Computed values

RuRhAs₂ (No. 31)
functional: isotropic Eliashberg theory in PBEsol
isotropic Eliashberg Tc: 0.8 K

NiAs-type PtBi (P63/mmc)
functional: isotropic Eliashberg theory in PBEsol
isotropic Eliashberg Tc: 0.5 K
experimental value: superconducting temperature = 1.21 K (B8_1)

Hf₂SbTe (No. 187)
functional: isotropic Eliashberg theory in PBEsol
isotropic Eliashberg Tc: 0.7 K

ScNiGa5 (P4/mmm)
functional: isotropic Eliashberg theory in PBEsol
isotropic Eliashberg Tc: 0.2 K

CuSb₃ (No. 166)
functional: isotropic Eliashberg theory in PBEsol
isotropic Eliashberg Tc: 3.8 K

CsCl-type RhBe
functional: isotropic Eliashberg theory in PBEsol
isotropic Eliashberg Tc: 0.2 K

NiAs-type titanium monoantimonide
functional: isotropic Eliashberg theory in PBEsol
isotropic Eliashberg Tc: 0.0 K

Ac₂AgGa₇ (No. 115)
functional: isotropic Eliashberg theory in PBEsol
isotropic Eliashberg Tc: 0.0 K